[r2SCAN+D3(BJ)] ordered Sr₀.₅Ca₀.₅CuF₄ (space group I4̄, tetragonal), point defect Hᵢ (q = 0), 24-atom cell: net spin magnetization integrated over the cell = 3 μ_B, largest on-site spin moment = 0.758 μ_B
[GGA-PBEsol] RbAgSiF₆ (space group P312, trigonal), point defect Fᵢ (q = 0), 27-atom cell: net spin magnetization integrated over the cell = 1 μ_B, largest on-site spin moment = 0.281 μ_B
[GGA-PBEsol] cotunnite-type MnF₂ (space group Pnma, orthorhombic), point defect Liᵢ (q = 0), 24-atom cell (remark: not the ground state; doubtful: the moment doesn't fit the electron count, so bands are partly filled on this k-mesh): net spin magnetization integrated over the cell = 39.41 μ_B, largest on-site spin moment = 4.390 μ_B
[rev-vdW-DF2] SbI₃Cl₈ (space group P1̄, triclinic), point defect Se_I (next to 2 I), 11.1% Se: net spin magnetization integrated over the cell = 1 μ_B, largest on-site spin moment = 0.169 μ_B
[r²SCAN] palmierite-type Ba₃V₂O₈, point defect P_O (5-fold site), 12.5% P: net spin magnetization integrated over the cell = 1 μ_B, largest on-site spin moment = 0.430 μ_B
[GGA-PBEsol] Cs₂NaVF₆ (space group R3̄m, rhombohedral), point defect Va_Cs (q = 0) (site 1 of 2), 40-atom cell: net spin magnetization integrated over the cell = 7 μ_B, largest on-site spin moment = 1.519 μ_B
[GGA-PBEsol] ordered Ba₀.₅Sr₀.₅SO₄ (space group P3̄m1, trigonal), point defect N_O (1-fold site), 1 in 24: net spin magnetization integrated over the cell = 1 μ_B, largest on-site spin moment = 0.464 μ_B
[GGA-PBEsol] In₄Ga₂AlP₇ (space group Cm, monoclinic), point defect Al_P (q = 0) (site 3 of 7), 42-atom cell (remark: doubtful): net spin magnetization integrated over the cell = 0.265 μ_B, largest on-site spin moment = 0.037 μ_B
[EV93] CaLa₂RuO₆ (space group P2₁/c, monoclinic), point defect Sn_Ca, 1 in 4: net spin magnetization integrated over the cell = 5.999 μ_B, largest on-site spin moment = 1.421 μ_B
[BLYP] AgAlO₂ (space group P6₃/mmc, hexagonal), point defect Pt_Al, 1 in 8 (remark: doubtful): net spin magnetization integrated over the cell = 0.000 μ_B, largest on-site spin moment = 0.000 μ_B
[WC] ordered Ga₁.₅Al₁.₅NP₂ (space group Pm, monoclinic), point defect Va_Al (q = 0) (site 1 of 3), 24-atom cell (remark: doubtful: the moment doesn't fit the electron count, so bands are partly filled on this k-mesh): net spin magnetization integrated over the cell = 1.541 μ_B, largest on-site spin moment = 0.147 μ_B
[r²SCAN] RbLiSe (space group P4/nmm), neutral Li-on-Se antisite, 24-atom cell: net spin magnetization integrated over the cell = 1 μ_B, largest on-site spin moment = 0.034 μ_B
[SOGGA] HfNb3O6 (space group R-3), Ta substituting for Hf, 1 in 4 (remark: doubtful: the moment doesn't fit the electron count, so bands are partly filled on this k-mesh): net spin magnetization integrated over the cell = 0.836 μ_B, largest on-site spin moment = 0.091 μ_B
[GGA-PBEsol] ordered Ba₀.₂Ca₀.₈Te (space group C2/m, monoclinic), point defect Va_Ca (q = 0) (site 2 of 2), 30-atom cell (remark: doubtful): net spin magnetization integrated over the cell = 0.250 μ_B, largest on-site spin moment = 0.033 μ_B
[HSE] Hf₃TiVN₅ (space group R3m, rhombohedral), point defect Va_Hf (q = 0) (site 2 of 3), 40-atom cell: net spin magnetization integrated over the cell = 9.474 μ_B, largest on-site spin moment = 2.002 μ_B
[LDA] Sr₂Bi₂O₂S₃ (space group C2/m, monoclinic), point defect P_O, 1 in 6: net spin magnetization integrated over the cell = 1 μ_B, largest on-site spin moment = 0.303 μ_B
[r2SCAN+D3(BJ)] chalcopyrite MgSiP2 (space group I-42d), Au substituting for Mg, 1 in 16: net spin magnetization integrated over the cell = 1 μ_B, largest on-site spin moment = 0.169 μ_B
[HSE] ordered W₀.₂₅Mo₀.₇₅ (space group Fm3̄m, cubic), point defect Fe_Mo (next to 8 Mo), 1 in 24 (remark: doubtful): net spin magnetization integrated over the cell = 2 μ_B
[PBEsol+U] Mg₂SiO₄ (space group Fd3̄m, cubic), point defect Co_Si, 1 in 8: net spin magnetization integrated over the cell = 5.001 μ_B, largest on-site spin moment = 3.196 μ_B
[vdW-DF-C09] LiLa₂FeO₆ (space group R3̄, rhombohedral), point defect Br_Fe, 1 in 4 (remark: not the ground state): net spin magnetization integrated over the cell = 9 μ_B, largest on-site spin moment = 2.316 μ_B
[GGA-PBEsol] HfGeSiN₄ (space group Cm, monoclinic), point defect Va_Si (q = 0) (4-fold site), 28-atom cell (remark: doubtful: the moment doesn't fit the electron count, so bands are partly filled on this k-mesh): net spin magnetization integrated over the cell = 1.027 μ_B, largest on-site spin moment = 0.526 μ_B
[GAM] MnTiF₆ (space group R3̄, rhombohedral), point defect Va_Ti (q = 0), 32-atom cell: net spin magnetization integrated over the cell = 16 μ_B, largest on-site spin moment = 4.341 μ_B
[GGA-PBEsol] chalcopyrite AgAlTe₂, vanadium-on-silver substitution, 1 in 8: net spin magnetization integrated over the cell = 3.998 μ_B, largest on-site spin moment = 2.862 μ_B
[LDA] LiO (space group P4₂/mnm, tetragonal), point defect Mg_Li, 1 in 16: net spin magnetization integrated over the cell = 1 μ_B, largest on-site spin moment = 0.331 μ_B